First-principles data

crystal & space group & system & functional & remark & result & measured \\
\hline
Cl6 N2 Pb1 Ta2 & #12 & - & r²SCAN+rVV10 & - & total magnetic moment per atom 0.0 μ_B/atom & - \\
Co3Rh3Al2 & P4/mmm & (110) surface & DFT-r2SCAN & - & surface energy per unit area 2.2 J/m2 & - \\
BaCaO2 & Pnma & - & DFT-HSE06 & - & calculated bandgap energy 4.3 eV & - \\
LaMnBi₂ intermetallic & #129 & - & DFT-r2SCAN & - & D_calc 8.84 g/cm3; energy relative to competing phases 36 meV/atom; E_coh per atom 3.57 eV/atom; density of states at the Fermi level 0.19 per eV per atom & - \\
ScTi₂Tc₄ intermetallic & #166 & (022̄7)-oriented surface & DFT-r2SCAN & - & surface energy per unit area 2.8 J/m2 & - \\
Br3 Cu3 I3 Tm1 & #162 & Hᵢ center & r²SCAN+rVV10, against HSE06's band edges & 4f levels left out & E_C − E_D 2.19 eV; acceptor ionization energy ΔE_A from the valence band edge 0.70 eV; deepest defect transition level, from the nearer of the VBM and CBM 0.70 eV & - \\
Fe2 O16 Se4 Zn1 & #2 & - & r²SCAN+U & - & bulk modulus K 32 GPa & - \\
Sc5 Se5 Si1 & #12 & - & r²SCAN+rVV10 & - & G 52 GPa; modulus of elasticity in tension 126 GPa & - \\
thallium rhenium oxide (Tl₂ReO₅) & #150 & - & DFT-r2SCAN & - & volume 21 Å^3/atom & - \\
magnesium tungsten oxide (Mg₃WO₆) & #206 & ion: Li, by: interstitial, directions: 1 & HSE06 (on a learned potential's structures, which DFT didn't relax again where its forces were small, with any size correction from that potential's own relaxations, and in HSE06's lattice) & - & E_m (Li_i, lowest-barrier path, HSE06) 0.53 eV & - \\
Y2Co3Ga & R-3m & - & DFT-r2SCAN & - & maximum magnetic moment on an individual atom 1.74 μB; saturation magnetisation μ_0M_s 0.45 T; magnitude of the spin polarization at the Fermi level 26 %; min(E_non-FM) − E_FM 14 meV per magnetic atom & - \\
Al1 Ga2 S2 Se2 & #164 & element: S & r²SCAN, initial state alone & - & mean initial-state E_B(S 2p3/2) 159.78 eV; range of initial-state S 2p3/2 binding energies across sites 0.98 eV & - \\
tin niobium oxide (Sn₂Nb₂O₇) & #45 & - & DFT-r2SCAN & - & volume 14 Å^3/atom & - \\
CaLu2O4 & Fd-3m & - & r²SCANh & - & E_f -3.7 eV/atom & - \\
zinc hafnium nitride (ZnHfN₂) & #155 & - & DFT-r2SCAN & - & G 42 GPa; modulus of elasticity in tension 114 GPa & - \\
PbO & I4/mmm & - & DFT-HSE06 & - & calculated bandgap energy 2.6 eV & PbO (phase not stated): band gap = 2.76 eV \\